crystal  functional  remark  result
single N atom interacting with a perfect free-standing graphene monolayer  transition-state theory on r2SCAN+rVV10  not checked against measurements; bonds of the sheet break open; the atom probably desorbs more easily than it passes; rough, by a factor of ten or more; no tunnelling  log_10[k(25 °C)/s⁻¹] for crossing the sheet-penetration barrier from the site where it lands -62.9; log10 of the prefactor for crossing the barrier through the sheet in s⁻¹ (from where it lands, 25 °C) 12.7; log_10[k(400 °C)/s⁻¹] for crossing the sheet-penetration barrier from the site where it lands -20.5; log10 of the prefactor for crossing the barrier through the sheet in s⁻¹ (from where it lands, 400 °C) 13.0
BH2* → BH* + H* on Ru(10-15)  r2SCAN+rVV10//rev-vdW-DF2  not checked against measurements  reaction energy relative to isolated adsorbed species, without coadsorbate interactions -0.29 eV